crystal; symmetry; system; theory; remark; result
beta-gallia; C2/m, No. 12; Ge–F defect pair (GeGa–FO), charge 0, on the O site with 3 Ga at 1.84 to 1.94 Å and the Ga site with 4 O at 1.84 to 1.87 Å, atom: Ge with 3 O at 1.84 to 1.91 Å and 1 Ga at 2.60 Å, part of the defect; DFT (r2SCAN); -; Bader charge of Ge (ground state) 1.49 e
reaction Mo(CH2CHCH2)Cp(CO)2* → Mo(CH2CHCH2)Cp(CO)* + CO* on Mo(111); -; -; harmonic transition-state theory on r2SCAN+rVV10//rev-vdW-DF2; "the same calculation in rev-vdW-DF2 missed its lab check on barriers; an adsorbate's ring lies on the surface, and has nearly left its metal"; log10 of the backward rate constant in s⁻¹ (300 °C, per site at unit coverages) 4.1
dimerized Ge(100)-(2×1) surface with one H per dimer atom, after 3.1 O/nm² are adsorbed; -; removal of one surface atom as GeO(g), 1.28 nm² cell; rev-vdW-DF2//r2SCAN+rVV10; "not checked against measurements; a rebuilt layer, which a real surface needn't reach; an upper bound"; removal energy (at the easiest site found, with any ligands taken from the surface) 3.41 eV
Nb_6 cluster on the clean m-HfO2(-111) surface; -; lowest form found, unreacted with the surface; r2SCAN+rVV10; "this method missed its lab check; rests on an intact structure that is metastable against reacting with the surface"; "binding energy per atom against isolated adatoms (positive if bound) 2.17 eV; energy to detach one atom as an isolated adatom 2.74 eV"
amorphous mixed oxide of indium, gallium and zinc in the atomic proportions 1:2:1; -; O atom (neighbours Ga at 1.81 Å (which has 4 O), Zn at 2.04 Å (5 O), In at 2.11 Å (6 O)), defect-free, quenched sample 7, 1 eV broadening, energy scale calibrated to ZnO's measured peak; r2SCAN with a full core hole; "such values missed their lab check; a learned potential made the glass"; "onset of the O K-edge absorption (where the cross-section reaches 0.25 Mb) 531.64 eV; centroid of the O K-edge absorption (over 528 to 548 eV) 538.12 eV; peak energy of the O K-edge absorption (1st of 4 peaks) 533.9 eV; peak energy of the O K-edge absorption (2nd of 4 peaks) 536.2 eV; peak energy of the O K-edge absorption (3rd of 4 peaks) 538.4 eV; peak energy of the O K-edge absorption (4th of 4 peaks) 540.7 eV"
zinc-blende gallium(III) arsenide; -; Pt at an interstitial site (Pt_i), charge 0, atom: As with 4 Ga at 2.43 to 2.63 Å and 1 Pt at 2.51 Å, 2.5 Å from the defect; HSE06 ΔSCF on r2SCAN geometries; "such values missed their lab check; one k-point can split like atoms by about 0.3 eV"; core-level As 3d binding-energy shift (relative to the perfect crystal) -0.15 eV
CH3C(CH)NC(CH2)NC(CH2)CH3 on Al/Cu-terminated η2-CuAl(001) (axis setting b < c < a); -; -; rev-vdW-DF2; -; "shortest bond from adsorbate C to surface Cu 2.04 Å; shortest bond from adsorbate C to surface Al 2.10 Å; shortest bond from adsorbate N to surface Al 1.95 Å; longest C-C bond length within the adsorbate 1.51 Å; longest C-N bond length within the adsorbate 1.44 Å"
SiMe3(NMe2) adsorbed on fluorinated MgO(111), with 13.1 bridging F per nm²; -; coverage 1.09 per nm², intact; RPBE-D3//r2SCAN+rVV10; not checked against measurements; adsorption energy (negative if bound) -0.55 eV
Pt2Al3; P-3m1, No. 164; free-standing 0.44 nm thick (10-10) film, 4 atomic layers, both faces Al-terminated; PBEsol on rescaled r2SCAN geometries; -; density of states at the Fermi level 0.332 states/(eV atom)
non-crystalline In-Zn oxide of metal composition In:Zn = 5:1; -; "O atom (bonded to 4 In; to 3 In without the defect; 2.74 Å from the defect) at interstitial H (charge -1; as H on metal; nearest metals In at 1.9 Å, In at 2.0 Å, In at 2.9 Å, In at 3.1 Å and In at 3.3 Å)"; DFT (r2SCAN); "such values missed their lab check; a learned potential made the glass; usually not the lowest form at this charge; includes a lasting rearrangement of the glass"; "quadrupole coupling C_Q of ¹⁷O -2.56 MHz; field-gradient asymmetry η 0.39"
amorphous mixed oxide of indium, gallium and zinc in the atomic proportions 1:3:2; -; "Ga atom (bonded to 4 O; to 5 O without the defect; 2.30 Å from the defect) at an O vacancy (charge 0; the missing O was bonded to 2 Ga and 2 Zn; nearest metals Zn at 1.5 Å, Ga at 1.5 Å, Zn at 2.3 Å, Ga at 2.3 Å and Ga at 3.5 Å)"; DFT (r2SCAN); "not checked against measurements; a learned potential made the glass; with the core hole its sign may differ"; "initial-state Ga 1s binding-energy shift (relative to its element's mean in the defect-free film) 0.17 eV; initial-state Ga 1s binding-energy shift (relative to the same atom without the defect) 0.16 eV"
non-crystalline In-Ga oxide of metal composition In:Ga = 2:1; -; "O atom (bonded to 1 In and 2 Ga; 2.96 Å from the defect) at an O vacancy holding one H (charge +1; as H on metal; the missing O was bonded to 1 In and 2 Ga; nearest metals Ga at 1.8 Å, Ga at 2.0 Å, In at 2.6 Å, In at 3.3 Å and In at 3.3 Å)"; LAK on r2SCAN geometries; "such values missed their lab check; a learned potential made the glass"; quadrupole coupling C_Q of ¹⁷O 4.60 MHz
Rh at the Cu(111)/TiN(111) coincidence interface with N-terminated TiN; -; one solute atom per 0.66 nm², matched at 4:3 surface cells, rotated by 30°, TiN strained by -2.4% and -2.4%; DFT (r2SCAN); "this method missed its lab check; an idealized interface, with no sites tried inside the TiN"; "Rice-Wang change in the work of separation per solute atom (negative if embrittling) (solute on the Cu fracture surface) 0.08 eV; change in the work of separation per area (solute on the Cu fracture surface) 0.02 J/m²"
CH3CHNHCH3* → CH3CNHCH3* + H* on Co/Si-terminated CoSi2(110); -; -; RPBE//rev-vdW-DF2; -; activation barrier from the adsorbed reactant 1.25 eV
zinc-blende SiGe; F-43m; Sb on Si's site next to interstitial F, an ordered alloy, charge 0, atom: Sb with 1 F at 2.57 Å and 4 Ge at 2.59 to 2.64 Å, part of the defect; HSE06 ΔSCF on r2SCAN geometries; "such values missed their lab check, which had only other elements; one k-point can split like atoms by about 0.3 eV"; core-level Sb 3d binding-energy shift (relative to Sb on Si's site at charge +1) -0.37 eV
a shorted capacitor of wurtzite Al0.86Sc0.14N (0001) between N-ended MoN(0001) electrodes; -; 8 cation planes thick, ordered alloy with zigzag chains of the rarer cation, NiAs-type MoN strained to fit the film, abrupt single-domain model; TASK on r2SCAN+rVV10 geometries; "not checked against measurements; an electrode reconstructed; sensitive to spin"; out-of-plane electric field in the film (negative if it opposes the polarization) 4.7 MV/cm
V_O with 2 N substituting for 2 adjacent O, near the amorphous HfO2/amorphous In2O3 interface; -; 2.4 Å into the amorphous In2O3 from interface 1; DFT (r2SCAN); "one site in one model; one charge is only metastable; the defect moves or rebonds away from this site; a nearby site is lower; a lower state of another sort isn't counted; an unsure charge correction; the same calculation in HSE06 missed its lab check"; transition level above valence band of amorphous In2O3 (+5/+4) 4.18 eV
amorphous mixed oxide of indium, gallium and zinc in the atomic proportions 4:1:1; -; random atom, defect-free; LAK ΔSCF on r2SCAN geometries; "not checked against measurements; a learned potential made the glass"; "core-level In 3d binding-energy shift (relative to its element's mean in the defect-free film, mean over 14 sites) 0.06 eV; core-level In 3d binding-energy shift (relative to its element's mean in the defect-free film, lowest of 14 sites) -0.49 eV; core-level In 3d binding-energy shift (relative to its element's mean in the defect-free film, highest of 14 sites) 0.63 eV; scatter (1σ) of the core-level In 3d binding-energy shift (over 14 sites) 0.27 eV; core-level In 3d binding-energy shift (relative to its element's mean in the defect-free film, mean over the 5 sites where it's bonded to 5 O) 0.12 eV; core-level In 3d binding-energy shift (relative to its element's mean in the defect-free film, mean over the 7 sites where it's bonded to 6 O) 0.00 eV"
cubic diamond (carbon); -; substitutional Ga impurity (GaC), charge +1, spin 1, about C3v symmetry; r2SCAN on HSE06 geometries; "such values missed their lab check; probably depends on the cell's size; not corrected for spin contamination"; "zero-field splitting D (spin-spin part only) 1005 MHz; size of the zero-field splitting E (spin-spin part only) 0.00 MHz"
HfB2 (hafnium diboride); P6/mmm, No. 191; Ti_i migration; HSE06 on r2SCAN geometries; "not checked against measurements; a hybrid on so coarse a k-mesh is unreliable in a metal"; migration barrier (within the (001) plane) 0.96 eV
inward diffusion of O at the Si/Ti-terminated TiSi(210) surface; -; axes b < c < a, 1.0 O atoms/nm², from its most stable site on the surface to that up to 2.15 Å deep; r2SCAN+rVV10 on rescaled rev-vdW-DF2 geometries; not checked against measurements; overall barrier (without zero-point energy) 2.13 eV
shorted capacitor of tetragonal (P4mm) BaTiO3 (001) on SrO-ended SrRuO3(001) and under Pt(001); -; 17 cation planes thick, ending in TiO2, cubic perovskite SrRuO3 and fcc Pt strained to fit the film, abrupt single-domain model, polarized away from the top interface, reached by spontaneous reversal from the opposite polarity; TASK on r2SCAN+rVV10 geometries; "the same calculation in HSE06 missed its lab check; sensitive to spin; a band edge is near the Fermi level in r2SCAN+rVV10, so carriers may spill into the film"; "electron barrier (interface that the polarization points away from) 0.54 eV; electron barrier (interface that the polarization points toward) 0.32 eV; hole barrier (interface that the polarization points away from) 2.08 eV; hole barrier (interface that the polarization points toward) 2.30 eV"
CH2C(CH2)NCHCH* → CH2C(CH2)N* + C2H2* on the Ni/Si-terminated NiSi(010) surface (b < a < c); -; -; r2SCAN+rVV10//rev-vdW-DF2; not checked against measurements; reaction energy (each species adsorbed separately) -0.22 eV
tin-doped 2H-MoSe2 (P63/mmc) at a doping level of 6.7×10²⁰ atoms/cm³ (4.17% Mo-site substitution); -; bulk layered crystal, periodic array of neutral dopants, at the undoped r2SCAN+rVV10 lattice, no spin-orbit coupling; TASK on r2SCAN+rVV10 geometries; not checked against measurements; "shift on doping of the fourth-lowest level into which the conduction band edge splits (majority spin) 0.154 eV; spectral weight of the fourth-lowest level into which the conduction band edge splits (majority spin) 19 %; shift on doping of the fifth-lowest level into which the conduction band edge splits (majority spin) 0.346 eV; spectral weight of the fifth-lowest level into which the conduction band edge splits (majority spin) 10 %"
zircon-type ZrSiO4; -; Si-site vacancy (VSi), net spin 1 μB at charge -3 and 0 μB at charge -4; HISS; "one charge is never the lowest (negative U); such barriers missed their lab check, and real ones can be far lower"; "classical capture barrier from the configuration-coordinate curves (electron capture at charge -3) 0.67 eV; Marcus capture barrier (electron capture at charge -3) 0.60 eV; Marcus capture barrier (hole capture at charge -4) 0.41 eV"
hexagonal lanthanum(III) oxide; -; Y–Si defect pair (YLa–SiLa), charge 0, spin 1/2, about Cs symmetry, nucleus: La with 7 O at 2.37 to 2.75 Å, 7.0 Å from the atom with the most spin; DD-PBE0 on HSE06 geometries; this charge is never the stable one; net spin on the atom (in its Voronoi cell) 0.003 electrons
melt-quenched amorphous InGaZnO4 (quench rate 3 K/ps); -; mean spectrum of 8 random O atoms, defect-free, quenched sample 6, 1 eV broadening, energy scale calibrated to ZnO's measured peak; LAK with a full core hole on r2SCAN geometries; "not checked against measurements; a learned potential made the glass"; peak cross-section of the O K-edge absorption (the only peak) 0.91 Mb
amorphous mixed oxide of indium, gallium and zinc in the atomic proportions 3:1:2; -; "O atom (bonded to 1 In, 1 Ga and 2 Zn; 2.72 Å from the defect) at an O vacancy holding one H (charge -1; as H on metal; the missing O was bonded to 3 In and 1 Ga; nearest metals In at 2.0 Å, Ga at 2.1 Å, In at 2.2 Å, In at 2.2 Å and Zn at 3.3 Å)"; HSE06 on r2SCAN geometries; "such values missed their lab check; a learned potential made the glass; it may ionize in a larger cell; metals trap two of the electrons, and in HSE06 such forms are almost never as stable as charge +1; the sign means little, as η is near 1"; quadrupole coupling C_Q of ¹⁷O -2.45 MHz
bare RuO2(110); -; ordered monolayer of the thiol C12H26S (R-SH → RS* + H*, R = dodecyl, H* on a surface anion), 3.4 molecules per nm², 2 per cell; rev-vdW-DF2; "not checked against measurements; r2SCAN+rVV10's magnetism here may be an artefact; without spin, though the layer may be magnetic"; "reaction energy per molecule (from the uncoated surface and the gas, negative if favourable) -2.98 eV; reaction energy per area (from the uncoated surface and the gas, negative if favourable) -10.1 eV/nm²"
gas-phase abstraction ScCp2Cl + GeH3 → ScCp2 + GeH3Cl; -; -; collision-limit rate theory on PBE0-D3(BJ)//ωB97X-D3(BJ); "not checked against measurements; no saddle was found, and the real rate may be far lower"; "log10 of an upper bound on the rate constant in cm³ molecule⁻¹ s⁻¹ (100 °C, high-pressure limit) -19.6; log10 of an upper bound on the rate constant in cm³ molecule⁻¹ s⁻¹ (200 °C, high-pressure limit) -17.5; log10 of an upper bound on the rate constant in cm³ molecule⁻¹ s⁻¹ (300 °C, high-pressure limit) -16.1; log10 of an upper bound on the rate constant in cm³ molecule⁻¹ s⁻¹ (400 °C, high-pressure limit) -15.1"
amorphous In2O3; -; O atom (bonded to 4 In at 2.11 to 2.30 Å), defect-free, quenched sample 5; DFT (r2SCAN); "such values missed their lab check; a learned potential made the glass"; "quadrupole coupling C_Q of ¹⁷O 2.17 MHz; field-gradient asymmetry η 0.69"
[TaO(C2H3O2)(OH)4]2- in aqueous media; -; "distorted octahedral, singlet, ligand bound by 1 carboxyl O; ligand, in any protonation state: acetate"; B3LYP-D4/C-PCM with no outer waters; -; "bond length from Ta to the ligand's carboxyl O 2.354 Å; bond length from Ta to oxo 1.794 Å; shortest bond length from Ta to hydroxide 1.995 Å; longest bond length from Ta to hydroxide 2.056 Å"